P42/nmc-phase Hf$_{0.5}$Zr$_{0.5}$O$_2$ whose cation sites are 9.38% Be and whose O sites are 4.69% vacant, the vacancies compensating the dopant, fully relaxed, single Zr$_{15}$Hf$_{14}$Be$_3$O$_{61}$ SQS by r2SCAN+rVV10 → effective coordination number of beryllium 3.5, average bond distance of Be to its bonded neighbors 1.624 Å, effective coordination number of hafnium 6.5, average bond distance of Hf to its bonded neighbors 2.126 Å, effective coordination number of zirconium 6.5, average bond distance of Zr to its bonded neighbors 2.139 Å
non-polar Pbcn phase of Hf$_{0.5}$Zr$_{0.5}$O$_2$ with 3.12% of the cations replaced by Be and 1.56% of the O sites vacant for charge compensation, fully relaxed, single Zr$_{16}$Hf$_{15}$BeO$_{63}$ SQS by r2SCAN+rVV10 → effective coordination number of beryllium 3.0, average bond distance of Be to its bonded neighbors 1.564 Å, effective coordination number of hafnium 5.7, average bond distance of Hf to its bonded neighbors 2.077 Å, effective coordination number of zirconium 5.7, average bond distance of Zr to its bonded neighbors 2.092 Å